Calculated properties

PET-OMAD-S (machine-learned potential) predicts that In5GaAs2Bi4 [C2] (on the lattice of In5GaAs2Sb4) (remark: without LO-TO splitting) has a highest optical phonon frequency at Γ of 230 1/cm.

r2SCAN predicts that orthorhombic barium zinc oxide [Cmcm, no. 63] (under biaxial strain of +2% in the (010) plane, other dimensions fixed) (remark: without LO-TO splitting) has a highest optical phonon frequency at Γ of 616 1/cm.